r²SCAN+rVV10 and r²SCAN predicts that beta-ThCl4 has a m* (hole polaron) of 3.2 m_0. r²SCAN+rVV10 and r²SCAN gives In3CuP2Te2 [P-4m2] a m* (hole polaron) of 0.40 m_0. r²SCAN+rVV10 and r²SCAN predicts that InTeSe [P21/c] has a m* (hole polaron) of 0.54 m_0. r²SCAN+rVV10 and r²SCAN predicts that SnMgCu2Te4 [I-42m] has a m* (hole polaron) of 0.56 m_0. r²SCAN+rVV10 and r²SCAN gives ordered ZnTe0.8Se0.2 [P3m1] a m* (hole polaron) of 0.99 m_0. r²SCAN predicts that Cu2CdSiSeS3 [Cm] has a m* (hole polaron) of 1.1 m_0. r²SCAN+rVV10 and r²SCAN gives ordered Cd0.5Zn0.5Te0.5Se0.5 [Cc] a m* (hole polaron) of 0.41 m_0. r²SCAN predicts that GaPtNb [F-43m] has a m* (hole polaron) of 0.33 m_0. r²SCAN gives B-Ta2O5 a m* (hole polaron) of 14 m_0. r²SCAN+rVV10 and r²SCAN predicts that Rb2Te [P63/mmc] has a m* (hole polaron) of 1.8 m_0. r²SCAN+U predicts that NiSe2O6 [P21/c] has a m* (hole polaron) of 4.1 m_0. r²SCAN+rVV10 and r²SCAN gives ZrSnS4 [C2/m] a m* (hole polaron) of 2.0 m_0. r²SCAN+rVV10 and r²SCAN gives CuPS4 [C2/c] a m* (hole polaron) of 2.7 m_0. r²SCAN gives GaInZnSeS3 [P1] a m* (hole polaron) of 1.3 m_0. r²SCAN gives GaCu2BS4 [I-4] a m* (hole polaron) of 1.3 m_0. r²SCAN+rVV10 and r²SCAN gives Ag2GeTe3 [Cmc21] a m* (hole polaron) of 0.35 m_0. r²SCAN gives CuBiLa2S5 [Pnma] a m* (hole polaron) of 1.9 m_0. r²SCAN+rVV10 and r²SCAN predicts that MgCu2SiTe3S [Cm] has a m* (hole polaron) of 0.54 m_0. r²SCAN gives Tm2OS2 [P21/c] a m* (hole polaron) of 1.6 m_0. r²SCAN+rVV10 and r²SCAN gives Mo2WTe4Se2 [P3m1] a m* (hole polaron) of 1.2 m_0.